First-principles data

Within r2SCAN, MoW$_5$Ir$_4$Ni$_2$ (space group Cm, no. 8) (biaxially strained by +2.4% in the (001) plane, cell otherwise fixed) (remark: doubtful) is found to have a strain energy per atom of 33.11 meV per atom.
Within PET-OMat-S (machine-learned potential), TaMo2W3Al2 (space group C2) (-0.5% biaxial strain in the (001) plane) is found to have a strain energy per atom of 1.175 meV per atom and an average in-plane stress (tensile positive) of -2.327 GPa.
MgIrSn2 (space group Cmcm) (-1.5% uniaxial strain along [001]) was studied in PET-OMat-S (machine-learned potential), where its strain energy per atom equals 1.407 meV per atom and its σ$_{uniaxial}$ (tensile > 0) equals -1.403 GPa.
Within r2SCAN, KYIn2Cl6 (space group R3) (+3% shear strain between [1-100] and [0001]) is found to have a strain energy per atom of 0.536 meV per atom and a shear stress τ of 0.177 GPa.
Within vdW-DF2, Sc$_2$ZnSb$_4$ (space group P-4m2, no. 115) (ε$_{biax}$ = +1.6% in the (001) plane) (remark: doubtful) is found to have a strain energy per atom of 2.877 meV per atom.
AgSe$_2$O$_5$ (space group C2/c, no. 15) (ε$_{biax}$ = -3% in the (001) plane) was studied in SevenNet-l3i5+D3(BJ) (machine-learned potential), where its strain energy per atom equals 4.024 meV per atom and its average in-plane stress (tensile positive) equals -1.446 GPa.
Within MACE-MPA-0 (machine-learned potential), ScFeC2 (space group Amm2) (+0.8% biaxial strain in the (001) plane) is found to have a strain energy per atom of 1.307 meV per atom and an average in-plane stress (tensile positive) of 2.461 GPa.
Rb$_2$CaSe$_2$O$_8$ (space group R-3m, no. 166) (ε$_{biax}$ = -0.75% in the (0001) plane) was studied in PET-OMat-S (machine-learned potential), where its strain energy per atom equals 0.455 meV per atom and its average in-plane stress (tensile positive) equals -0.596 GPa.